DFT results

Compound; Space group; Method; Result
Mg3Rh2Pt; P-3m1, No. 164; r2SCAN; "DOS at the Fermi level (SOC included) 0.38 per eV per atom; cohesive energy with SOC 4.10 eV atom⁻¹"
V3Rh2Ir; Ima2, No. 46; r2SCAN; "DOS at the Fermi level (SOC included) 0.52 per eV per atom; cohesive energy with SOC 5.61 eV atom⁻¹"
Ca2AuZn3Ge4; P-4m2, No. 115; r2SCAN; DOS at the Fermi level (SOC included) 0.26 per eV per atom
HfRhIn; Cmcm, No. 63; r2SCAN; DOS at the Fermi level (SOC included) 0.30 per eV per atom
HfPdZn11; C2/m, No. 12; r2SCAN; DOS at the Fermi level (SOC included) 0.25 per eV per atom
SrAu6Al; R-3m; r2SCAN; DOS at the Fermi level (SOC included) 0.20 per eV per atom
Li3PuN3; I4/mmm, No. 139; r2SCAN; DOS at the Fermi level (SOC included) 0.06 per eV per atom
Ta8Fe; I4/mmm, No. 139; r2SCAN; "DOS at the Fermi level (SOC included) 1.04 per eV per atom; cohesive energy with SOC 7.17 eV atom⁻¹"
Cu6AuGe2; Immm, No. 71; r2SCAN; DOS at the Fermi level (SOC included) 0.25 per eV per atom
V13W3; Amm2; r2SCAN; "DOS at the Fermi level (SOC included) 1.41 per eV per atom; cohesive energy with SOC 5.21 eV atom⁻¹"
BaRh4Sn6; I-42m; r2SCAN; DOS at the Fermi level (SOC included) 0.29 per eV per atom
Hf5ZrN5; C2/m, No. 12; r2SCAN; "DOS at the Fermi level (SOC included) 0.29 per eV per atom; cohesive energy with SOC 7.17 eV atom⁻¹"